Simulation summary

- In5Ga3S8 (Cm): PET-OMat-S+D3(BJ) (machine-learned potential) volume 24.2 Å3/atom
- AlZn2La3 (P4/mmm, no. 123): PET-OMat-S (machine-learned potential) volume 26.9 Å3/atom